Calculated properties

## amorphous SiO2 dried to 1.4 free OH per nm², with strained Si atoms exposed, SiCl4 adsorbed, 1.45 nm² surface unit cell
r²SCAN+rVV10 results
remark: not checked against measurements; one patch of a glass that a learned potential made; the slab has a lower form
adsorption energy for molecular (undissociated) adsorption, negative if favourable: -0.56 eV

## amorphous Al2O3 with 7.2 OH per nm², MoOF4 adsorbed on a full inhibitor layer of (dimethylamino)trimethylsilane (bound by SiMe3(NMe2) + H* → SiC3H9* + C2H7N; 2.7 per nm²), 1.11 nm² cell
optB88-vdW//r²SCAN+rVV10 results
remark: not checked against measurements; one patch of a glass that a learned potential made; the slab has a lower form
adsorption energy for molecular (undissociated) adsorption, negative if favourable: -0.73 eV